crystal  system  functional  remark  result
pristine (110) face of RuAl  ordered monolayer of the amine C8H19N (R-NH2 → RNH2*, R = octyl), 3.99 molecules/nm², 1 per cell  BEEF-vdW on rev-vdW-DF2 geometries  not checked against measurements; r2SCAN+rVV10's magnetism here may be an artefact  reaction energy per molecule relative to the uncoated surface and gas-phase molecules (negative = favorable) -1.09 eV; work function of the bare surface 4.91 eV
the aqueous equilibrium [Cd(C5H7O2)(H2O)5]⁺ ⇌ [Cd(C5H7O2)(OH)(H2O)2] + 2 H2O + H⁺  ligand, in any protonation state: acetylacetonate  PBE0-D3(BJ)/SMD//B3LYP-D4 with no outer waters and a literature proton hydration energy  the same calculation in ωB97M-V/SMD missed its lab check; the method's mean absolute error on like measurements is 4.1 log units  acid ionization constant (pK_a) at 25 °C 8.2